## ordered SrPd$_{2}$P$_{0.5}$As$_{1.5}$ in No. 115, neutral Vac$_\text{As}$ (4-fold site), pure-element reservoirs, 40-atom supercell
PET-MAD-S 1.6 (machine-learned potential) results
E$_{form}$: 0.7 eV

## HInO$_{2}$ in No. 198, neutral Vac$_\text{H}$, pure-element reservoirs, 64-atom supercell
SevenNet-0 (machine-learned potential) results
E$_{form}$: 2.2 eV

## dhcp Al in P63/mmc, neutral Al vacancy (site 1 of 2), 36-atom cell, from the pure elements
CHGNet 0.3.0 (machine-learned potential) results
E$_{form}$: 0.2 eV

## Sr$_{2}$MgIr$_{4}$Sb$_{3}$ in No. 115, neutral Mg$_\text{Sb}$ (4-fold site), pure-element reservoirs, 30-atom supercell
HSE06 results
remark: doubtful: it includes the strain energy of another functional's geometry
E$_{form}$: 1.1 eV

## CdHg$_{5}$STe$_{5}$ in No. 8, neutral Te$_\text{Hg}$ (site 5 of 5), pure-element reservoirs, 36-atom supercell
HSE06 results
remark: doubtful: it includes the strain energy of another functional's geometry
E$_{form}$: 1.9 eV

## V$_{5}$B$_{2}$P in No. 140, neutral P$_\text{V}$ (14-fold site), pure-element reservoirs, 32-atom supercell
MACE-MPA-0 (machine-learned potential) results
E$_{form}$: 1.1 eV

## VCrFeSi in No. 216, neutral Si$_\text{Cr}$, pure-element reservoirs, 32-atom supercell
MACE-MPA-0 (machine-learned potential) results
E$_{form}$: 1.0 eV

## Rb4TlF5 in I4, neutral Tl vacancy, 40-atom cell, from the pure elements
HSE06 results
E$_{form}$: 2.0 eV

## AuGaSe$_{2}$ in No. 9, neutral Vac$_\text{Ga}$, pure-element reservoirs, 32-atom supercell
PET-OMat-S+D3(BJ) (machine-learned potential) results
E$_{form}$: 2.9 eV

## TaW$_{3}$S$_{3}$Se$_{5}$ in No. 6, neutral Se$_\text{S}$ (site 1 of 3), pure-element reservoirs, 24-atom supercell
r²SCAN+rVV10 results
E$_{form}$: 0.6 eV

## Li$_{5}$CuO$_{4}$ in No. 12, neutral Vac$_\text{Li}$ (site 2 of 3), pure-element reservoirs, 40-atom supercell
HSE06 results
remark: doubtful: it includes the strain energy of another functional's geometry
E$_{form}$: 4.6 eV

## YCuF6 in R-3, neutral O interstitial, 32-atom cell, from the pure elements
r2SCAN results
remark: doubtful
E$_{form}$: 2.4 eV

## Ti$_{2}$MoC$_{2}$Si in No. 187, neutral Vac$_\text{Ti}$ (3-fold site), pure-element reservoirs, 48-atom supercell
HSE06 results
remark: doubtful: it includes the strain energy of another functional's geometry
E$_{form}$: 5.4 eV

## Ti$_{4}$AuAg in No. 123, neutral Vac$_\text{Au}$, pure-element reservoirs, 24-atom supercell
TM results
remark: doubtful: it includes the strain energy of another functional's geometry
E$_{form}$: 2.4 eV

## Ga7P6As in Cm, neutral As-on-P antisite (site 6 of 6), 28-atom cell, from the pure elements
LDA results
remark: doubtful: it includes the strain energy of another functional's geometry
E$_{form}$: 0.2 eV

## ordered In$_{0.75}$Al$_{0.25}$P$_{0.75}$As$_{0.25}$ in No. 8, neutral F$_\text{i}$, pure-element reservoirs, 32-atom supercell
r²SCAN+D3(BJ)-ATM results
remark: doubtful: it includes the strain energy of another functional's geometry
E$_{form}$: -2.5 eV

## AuGa$_{5}$Te$_{8}$ in No. 5, neutral Vac$_\text{Ga}$ (site 4 of 4), pure-element reservoirs, 56-atom supercell
r2SCAN results
E$_{form}$: 2.1 eV

## MgCd3Se4 in P3m1, neutral Cd vacancy (site 2 of 3), 32-atom cell, from the pure elements
HSE06 results
remark: doubtful: it includes the strain energy of another functional's geometry
E$_{form}$: 4.3 eV

## TiV3C2P2 in P3m1, neutral P vacancy (next to 3 Ti and 3 V), 32-atom cell, from the pure elements
HSE06 results
remark: doubtful: it includes the strain energy of another functional's geometry
E$_{form}$: 2.7 eV

## ScCrS3 in R-3, neutral Sc-on-Cr antisite, 30-atom cell, from the pure elements
HSE06 results
E$_{form}$: -2.7 eV

## Zn$_{3}$SSe$_{2}$ in No. 8, neutral Vac$_\text{Se}$ (site 4 of 4), pure-element reservoirs, 36-atom supercell
optB86b-vdW results
remark: doubtful: it includes the strain energy of another functional's geometry
E$_{form}$: 3.3 eV

## Sc$_{3}$GaAl$_{2}$N$_{6}$ in No. 6, neutral Sc$_\text{Al}$ (site 2 of 2), pure-element reservoirs, 24-atom supercell
AM05 results
remark: doubtful: it includes the strain energy of another functional's geometry
E$_{form}$: -1.5 eV

## V$_{5}$Pd$_{7}$ in No. 12, neutral Va$_\text{V}$ (next to 8 Pd and 4 V), V-rich case, periodic cell with 36 atoms
r2SCAN results
remark: doubtful
E$_{form}$: 0.4 eV

## Pb$_{7}$Se$_{5}$Te$_{2}$ in No. 12, neutral Vac$_\text{Te}$, pure-element reservoirs, 42-atom supercell
r2SCAN results
E$_{form}$: 2.3 eV